Bi2S2Se [R-3m, #166], uniaxially strained by +0.8% along [1-100] / rev-vdW-DF2 / theoretical band gap 0.47 eV
Sr2Li2HfSe5 [C2/m, #12], -1.5% equibiaxial strain in (001), other strain components zero / DFT (PBEsol) / theoretical band gap 0.41 eV
ordered Mg0.25Cd0.75Se0.25Te0.75 [Pmm2, #25], uniaxially strained by -1% along [010] / hybrid DFT (HSE06) / theoretical band gap 1.69 eV
CaAl2SiSn [P3m1], on the lattice of SrAl2SiSn / DFT (PBEsol) / theoretical band gap 0.00 eV